Computed values

GaTb3O6 in Cmc2_1, T = 600 K by r2SCAN -> phonon thermal conductivity along the a axis 2.8 W/m-K, κL along b 2.5 W/m-K, c-axis lattice thermal conductivity 3.6 W/m-K
Sn4Pt2Pd in R-3m by r2SCAN -> rms electron speed at EF 1.01 ×10⁶ m/s, logarithmic moment ωln of the Eliashberg function 9.2 meV, root-mean-square phonon energy ħω_2 weighted by electron–phonon coupling 12 meV, product λ⟨ω²⟩ of electron-phonon coupling strength and mean-square phonon energy 54 meV², λ-weighted median phonon energy 8.4 meV, maximum phonon energy 25 meV